At the DFT-r2SCAN level, HfZr3Cu4 [Cm] shows an interband imaginary permittivity ε″ at 3 eV of 10 and an interband imaginary permittivity ε″ at 5 eV of 7.5.
At the DFT-r2SCAN level, LaMg2GaGe [I4mm] shows a net spin moment of 0.07 Bohr magnetons per atom.
At the r²SCAN+rVV10 level, triclinic PaNiHgSe<sub>3</sub> [P-1, no. 2] shows a normalized first moment of the occupied Pa 5f projected density of states about the VBM of -1.69 eV, a 4p-projected electron count per Se site in the occupied bands of 4.3 and a normalized first moment of the occupied Se 4p projected density of states about the VBM of -3.13 eV.
According to r²SCAN+rVV10, orthorhombic Be<sub>2</sub>Te<sub>7</sub>Cl<sub>6</sub> [Pnnm, no. 58] has a C44 of 4.1 GPa, a C55 of 7.7 GPa and a C66 of 8.7 GPa.
According to DFT-r2SCAN, orthorhombic TiZr<sub>2</sub>N [Immm, no. 71] has an interband imaginary permittivity ε″ at 0.5 eV of 21, an interband imaginary permittivity ε″ at 0.75 eV of 25, an interband imaginary permittivity ε″ at 1 eV of 27, an interband imaginary permittivity ε″ at 1.25 eV of 31, an interband imaginary permittivity ε″ at 1.5 eV of 24 and an interband imaginary permittivity ε″ at 2 eV of 21.
According to DFT-r2SCAN, tetragonal InPd<sub>7</sub>Sb<sub>2</sub>As<sub>2</sub> [I4/mmm, no. 139] has a 4d-projected electron count per Pd site in the occupied bands of 9.3, a centre of gravity of the occupied Pd 4d states with respect to the Fermi energy of -3.21 eV, a 5s-projected electron count per In site in the occupied bands of 1.2, a centre of gravity of the occupied In 5s states with respect to the Fermi energy of -5.89 eV, a 5p-projected electron count per In site in the occupied bands of 2.0 and a centre of gravity of the occupied In 5p states with respect to the Fermi energy of -3.70 eV.
According to DFT-r2SCAN, tetragonal Pt<sub>2</sub>Pd<sub>4</sub>Sr [I4/mmm, no. 139] has a formation energy of -0.36 eV/atom.
At the DFT-HSE06 level, cubic MoLiCs<sub>2</sub>F<sub>6</sub> [Fm-3m, no. 225] shows a magnitude of the largest Mo magnetic moment within atomic spheres of 1.77 μ_B.